DFT results

According to HSE06, K3Zn2SnF9 (space group #164) has a calculated band gap of 4.5 eV.